Simulation summary

| Formula | Symmetry | Method | Remark | ΔE relative to the Fd-3m configuration [meV/atom] |
|---|---|---|---|---|
| NbW | P4/nmm | PET-OMAD-S (machine-learned potential) | - | 15.90 |
| ordered Ta0.5Nb0.5 | P4/mmm | DFT (LDA) | doubtful: it includes the strain energy of another functional's geometry | -2.377 |
| TiW | P4/mmm | r2SCAN-L | doubtful: it includes the strain energy of another functional's geometry | 127.9 |